* C16H36I8N4O4Pb3 (P-1): r2SCAN shifted to the HSE06 gap with spin–orbit coupling index of refraction at 589 nm along a principal axis tilted 44° from b 2.00, index of refraction at 589 nm along a principal axis tilted 51° from b 2.12, refractive index (589 nm, 42° from c) 2.22
* RbBi₃S₅ (Pnma): r2SCAN+rVV10 shifted to the HSE06 gap index of refraction for a-polarized light (589 nm) 3.51, refractive index along the b axis at 589 nm 3.65, real part of the refractive index for E ∥ c at 589 nm 3.53